Simulation summary

We ran r²SCAN on monoclinic CaFeSiO5 (C2/c) and found that its formation energy is -2.56 eV/atom.
We ran r²SCAN+rVV10 on orthorhombic NaBeN (Cmce) and found that its formation energy is -0.78 eV/atom.
When tetragonal Zr4H3 (I41/amd) is calculated with r²SCAN, the formation energy is -0.40 eV/atom.
When tetragonal CaRu2SiAs (I4mm) is calculated with isotropic Eliashberg theory in PBEsol, the superconducting temperature by isotropic Eliashberg theory is 0.1 K.
We ran r²SCAN on cubic NbFe3Co4 (Im-3m) and found that its net magnetic moment is 1.88 μB/atom.
When trigonal VO(BO3) (P3m1) is calculated with GGA-PBE, the net magnetic moment is 0.00 μB/atom.
When GdRh5H3 (P-6m2) is calculated with r²SCAN, the shear modulus is 58 GPa and the Young's modulus is 156 GPa.
We ran HSE on Ba2HfGeO6 (Fm-3m) and found that its calculated band gap is 5.83 eV.